Computed values

With PET-OMat-S (machine-learned potential), we obtain for Ir3PdGeSi3 (Pm) a formation energy of -0.6 eV/atom.

Calculations on Ba3SrSi8 (R32) (+0.8% biaxial strain in the (11-20) plane) with GGA-PBEsol yield a calculated electronic band gap of 0.0 eV.

Calculations on RbSO2F (P21/m) with DFT-LDA yield a calculated electronic band gap of 4.0 eV.

Calculations on W3MoSe8 (Imm2) with PBE+D3(BJ) yield an orientationally averaged effective hole mass (harmonic average) of 0.863 m_0.

With EAM (force field), we obtain for Ta2W (Fmmm) (-0.75% uniaxial strain along [100]) a strain energy per atom of 0.562 meV per atom and an axial stress under uniaxial loading (tensile positive) of -1.396 GPa.

With GGA-PBEsol, we obtain for ScAlN2 (C2/m) (+1.6% biaxial strain in the (010) plane) a strain energy per atom of 7.932 meV per atom and an average in-plane normal stress (+ tensile, − compressive) of 7.903 GPa.

With r2SCAN meta-GGA, we obtain for Ag2MgPb (P63/mmc) an electronic density of states near the Fermi level (within about 0.2 eV) of 0.218 states/eV per atom.

Calculations on Al6PAs3Sb2 (Pmm2) (-2.4% uniaxial strain along [010]) with r2SCAN+rVV10 yield a calculated min. direct gap of 0.850 eV.

With GGA-PBEsol, we obtain for KLaTi2O6 (I-42m) (+3% biaxial strain in the (001) plane, other dimensions held) a strain energy per atom of 26.29 meV per atom and an average in-plane normal stress (+ tensile, − compressive) of 11.13 GPa.

With MACE-MPA-0 (machine-learned potential), we obtain for PbCaHf2O6 (P4/mmm) a V/N of 14 Å³ per atom.

With SevenNet-l3i5 (machine-learned potential), we obtain for Al2AsSb (P-4m2) (-2% uniaxial strain along [100]) a V/N of 27 Å³ per atom.

Calculations on PbHg3SeTe3 (P4/mmm) (at 1.5 GPa) with PET-OMAD-S (machine-learned potential) yield a V/N of 27 Å³ per atom.

With SCAN, we obtain for Ti6VSiC4 (P-6m2) (+2% biaxial strain in the (10-10) plane) a magnetization M of 0.1 μB per atom.

Calculations on CuCl2 (Pnnm) (-2% biaxial strain in the (010) plane) with rev-vdW-DF2 yield a calculated electronic band gap of 0.0 eV.

With SevenNet-0 (machine-learned potential), we obtain for HoBi (Fm-3m) (+3% shear strain between [110] and [001]) a strain energy per atom of 0.691 meV per atom and a τ of 0.252 GPa.

With GGA-PBE, we obtain for hexagonal WC (P-6m2) a lowest Γ-point phonon frequency excluding acoustic modes (imaginary reported as negative) of 565.1 cm-1.